Calculated properties

[InCl4(H2O)2]⁻(aq), singlet state, distorted octahedral geometry by B3LYP-D4/C-PCM with no outer waters → O-H bond length of the most positive H 0.972 Å, zero-point energy 136.8 kJ/mol, coordination number of In 6
[In(C6H5O)(H2O)5]²⁺(aq), octahedral, singlet, ligand bound by 1 phenolic O; ligand, in any protonation state: phenolate by B3LYP-D4/C-PCM with no outer waters → O-H bond length of the most positive H 0.974 Å, zero-point energy 571.7 kJ/mol, coordination number of In 6
[Cr(OH)3(H2O)3](aq), six-coordinate octahedral, total spin 3/2 by B3LYP-D4/C-PCM with no outer waters → O-H bond length of the most positive H 0.972 Å, zero-point energy 294.0 kJ/mol, coordination number of Cr 6
[Fe(C2H2O2S)(H2O)4]+ in water, octahedral, sextet, ligand bound by 1 carboxyl O and 1 thiol S; ligand, in any protonation state: thioglycolate by B3LYP-D4/C-PCM with no outer waters (remark: a ligand is largely a radical, so the oxidation state is only formal) → O-H bond length of the most positive H 0.972 Å, zero-point energy 368.6 kJ/mol, coordination number of Fe 6